Computed values

[r2SCAN] P_Ir at the Σ3 (112)[1-10] STGB in CsCl-type IrAl, substituting on the most compressed Ir site, one solute atom per 0.88 nm² (remark: not checked against measurements): segregation energy from substitutional solution in the IrAl bulk (negative when the solute is bound) = -0.22 eV